(Mg, Hf)-codoped w-AlN with Mg on 8.33% and Hf on 8.33% of cation sites, zero pressure, one Al$_{40}$Mg$_4$Hf$_4$N$_{48}$ SQS | r2SCAN+rVV10 | mean net Bader charge of Al 2.50 e | mean net Bader charge of Mg 1.70 e | mean net Bader charge of Hf 2.33 e | mean net Bader charge of N -2.42 e
P42/nmc tetragonal Hf$_{0.5}$Zr$_{0.5}$O$_2$ containing 12.5% aluminum and 12.5% tantalum on the metal sites, zero pressure, one Hf$_{12}$Zr$_{12}$Al$_4$Ta$_4$O$_{64}$ SQS | r2SCAN+rVV10 (remark: the tetragonal cell is distorted, and is tetragonal only on average) | mean net Bader charge of Al 2.59 e | mean net Bader charge of Hf 2.72 e | mean net Bader charge of Zr 2.69 e | mean net Bader charge of Ta 3.03 e | mean net Bader charge of O -1.37 e
wurtzite AlN with B on 4.17% of the cation sites, (0001) film at +2% biaxial strain, one quasi-random Al46B2N48 cell | r2SCAN+rVV10 | mean net Bader charge of Al 2.50 e | mean net Bader charge of B 2.17 e | mean net Bader charge of N -2.48 e
non-polar orthorhombic Hf$_{0.5}$Zr$_{0.5}$O$_2$ (space group Pbcn) co-doped with 6.25 cat.% Al and 6.25 cat.% Ta, zero pressure, one Hf$_{14}$Zr$_{14}$Al$_2$Ta$_2$O$_{64}$ SQS | r2SCAN+rVV10 | mean net Bader charge of Al 2.60 e | mean net Bader charge of Hf 2.73 e | mean net Bader charge of Zr 2.70 e | mean net Bader charge of Ta 3.05 e | mean net Bader charge of O -1.37 e